DFT results

Within r2SCAN+rVV10, initially bare NiSi(010), in the setting Pnma, whose b is the shortest axis, after adsorbing 0.9 O per nm² (1.13 nm² cell) (remark: a rebuilt layer, which a real surface needn't reach; from a provisional projection; the starting surface has a lower form) is found to have an initial-state average ICOHP of the back bonds to Ni left unbroken, for surface Si that gains 1 added O neighbors of -1.83 eV and a mean ICOHP of the intact Si–Ni back bonds after modification, for surface Si bonded to 1 added O of -2.20 eV.